DFT results

At the LDA level, a (11-20) slab of rhombohedral AlGaP2 (R-3m, No. 166) (7.7 Å film) (remark: doubtful: it includes the strain energy of another functional's geometry) shows a surface energy γ of 1.05 J/m^2.
At the HSE06 level, the (001) surface of WRu12 (Im-3) (10.7 Å film) (remark: doubtful: it includes the strain energy of another functional's geometry) shows a surface energy γ of 2.99 J/m^2.
According to r2SCAN+D3(BJ)-ATM, a (10-11) slab of hexagonal trititanium aluminide (P6_3/mmc, No. 194) (10.1 Å film) has a surface energy γ of 2.51 J/m^2.
At the vdW-DF3-opt1 level, a (010) slab of orthorhombic Ga2NiSc (Cmcm, No. 63) (18.9 Å film) (remark: doubtful: it includes the strain energy of another functional's geometry) shows a surface energy γ of 1.55 J/m^2.
At the r2SCAN+rVV10 level, a (11-20) slab of rhombohedral BaF6V (R-3m, No. 166) (11.1 Å film) (remark: doubtful: it includes the strain energy of another functional's geometry) shows a surface energy γ of 0.35 J/m^2.
At the r2SCAN+rVV10 level, a (10-10) slab of hexagonal In5Sr (P6/mmm, No. 191) (17.9 Å film) shows a surface energy γ of 0.79 J/m^2.
According to r2SCAN, the (101) surface of Sc4WRu5 (P4/mmm) (12.3 Å film) has a surface energy γ of 2.44 J/m^2.
According to PBEsol, a (010) slab of monoclinic CuLaSrTe3 (P2_1/m, No. 11) (6.6 Å film) has a surface energy γ of 0.64 J/m^2.
According to PET-OMat-S (machine-learned potential), a (110) slab of tetragonal Pb2SeTe (P4/nmm, No. 129) (9.4 Å film) has a surface energy γ of 0.17 J/m^2.
According to r2SCAN, a (111) slab of cubic MoZn3 (Pm-3m, No. 221) (8.8 Å film) has a surface energy γ of 2.01 J/m^2.
At the r2SCAN level, a (100) slab of orthorhombic O5RbSr2Ta (Immm, No. 71) (8.0 Å film) shows a surface energy γ of 0.85 J/m^2.
According to PBEsol, the (100) surface of AgCuZn2 (I-4m2) (9.3 Å film) has a surface energy γ of 1.35 J/m^2.
According to PBEsol, a (001) slab of monoclinic F4FeMg (C2/c, No. 15) (3.6 Å film) has a surface energy γ of 0.46 J/m^2.
According to r2SCAN, a (100) slab of tetragonal BaIr2Sn2 (P4/nmm, No. 129) (9.1 Å film) has a surface energy γ of 0.90 J/m^2.
According to HSE06, the (110) surface of BiNbO4 (Cmc21) (3.8 Å film) has a surface energy γ of 0.31 J/m^2.
According to r2SCAN+rVV10, the (100) surface of SrZn3 (C2/m) (6.1 Å film) has a surface energy γ of 0.77 J/m^2.